Simulation summary

With rev-vdW-DF2, we obtain for Mo1 S2 Te2 W1 in Cm, monoclinic a me* of 0.56 m_0. Calculations on Al1 In1 O3 in R3c, rhombohedral with r2SCAN yield a me* of 0.31 m_0. With PW91, we obtain for Cd4ZnSe4S in Cm a me* of 0.07 m_0. With PBE+D3(BJ), we obtain for Al5 As1 In1 P5 in R3, rhombohedral a me* of 0.34 m_0. Calculations on Br6 Mg1 Sn2 in P3̄1m, trigonal with PBEsol yield a me* of 0.33 m_0. With PBEsol, we obtain for Na2TaNbO6 in R3 a me* of 0.61 m_0. With PBE, we obtain for Sr2HfTiO6 in I4/m (remark: doubtful) a me* of 0.80 m_0. With LDA (VWN), we obtain for Bi1 Ca6 N2 Sb1 in Fm3̄m, cubic a me* of 0.15 m_0. Calculations on Cd1 Cl6 Hf1 in R3, rhombohedral with PBE yield a me* of 1.42 m_0. Calculations on Cl1 Cu1 Ga1 P1 in R3m, rhombohedral with PBE yield a me* of 0.17 m_0. Calculations on PbSbAsO6 in P312 with PBE yield a me* of 0.36 m_0. Calculations on a 2D sheet of gallium telluride in R3m, rhombohedral (1 ML) with LDA yield a me* of 0.26 m_0. With PBE, we obtain for Be6 Se1 Te5 in Cm, monoclinic (remark: doubtful) a me* of 0.36 m_0. With rSCAN, we obtain for Pd1 Pt3 Sn4 Ti4 in P4̄3m, cubic a me* of 1.26 m_0. Calculations on stishovite (silica) in P4₂/mnm, tetragonal with vdW-DF2 yield a me* of 0.53 m_0. Measurements on SiO2 (amorphous) find an electron mass of 0.5 m_e (film, tunnelling effective mass, thermally grown thin oxide, Fowler-Nordheim tunnelling). With PBE+D4, we obtain for Bi1 Br2 S2 Sb1 in Pmn2₁, orthorhombic a me* of 0.39 m_0. With PBE, we obtain for a 2D sheet of Pt2 S1 Se1 Te2 a me* of 1.58 m_0. Calculations on MoSSe in Cm with LDA yield a me* of 0.64 m_0. Calculations on La1 Nb1 O8 Ta1 Y1 in C2, monoclinic with PBE (remark: doubtful) yield a me* of 2.75 m_0. With PBEsol, we obtain for Hf1 O8 Ti1 Zr2 in C222, orthorhombic a me* of 0.83 m_0. Calculations on Bi1 Ge1 Sb1 Se4 in R3m, rhombohedral with LDA (remark: doubtful: the gap is so narrow that the bands may be inverted) yield a me* of 0.14 m_0. With r2SCAN, we obtain for a 2D sheet of Hf1 S1 Se1 in P3m1, trigonal (1 ML) a me* of 0.38 m_0. With LDA, we obtain for a 2D sheet of Hf2 S6 Sn1 in C2/m, monoclinic (2-layer) a me* of 0.44 m_0. Calculations on Al2 Ga1 N4 Sc1 in P4mm, tetragonal with PBE (remark: doubtful) yield a me* of 0.24 m_0. With revPBE+D3, we obtain for a 2D sheet of In4 S1 Se3 in C2/m, monoclinic (2-layer) a me* of 0.19 m_0. With PBE+D3(BJ), we obtain for a sheet of 3R-WS2 in R3m (4 layers) a me* of 0.64 m_0. With PBE+D3, we obtain for Cd2Zn2TeSe3 in Fmm2 a me* of 0.06 m_0. With PBEsol, we obtain for La1 Lu5 O12 Sc2 in Cm, monoclinic (remark: doubtful) a me* of 3.01 m_0. Calculations on MgCd4STe4 in Cm with PBE yield a me* of 0.09 m_0. Calculations on LiNbO3-type magnesium metasilicate with r2SCAN yield a me* of 0.44 m_0. Calculations on Ge1 Si21 Sn2 in Cm, monoclinic with PW91 (remark: doubtful: the gap is so narrow that the bands may be inverted) yield a me* of 0.30 m_0. Calculations on Mg1 O4 Sn1 Zn1 in Pmc2₁, orthorhombic with PBE yield a me* of 0.22 m_0.